N2OZr2 (Pbca) | r2SCAN | cell volume per atom 13.1 Å³ per atom